Calculated properties

PbCuO2 (P4/mmm) by DFT (PBE) => density of states within about 0.2 eV of the Fermi level 0.310 states/eV per atom, mean Fermi velocity 4.949 10⁵ m/s